DFT results

Crystal & Symmetry & Case & Theory & Result \\
\hline
Ti$_{2}$Cr$_{2}$CN$_{3}$ & Cmm2, no. 35 & [001] axis strained uniaxially by +0.5% & MACE-MPA-0 (machine-learned potential) & volume 9.0 Å³/atom \\
PtCoAl & C2/m, no. 12 & - & DFT (PBEsol) & net magnetic moment 0.35 μB/atom \\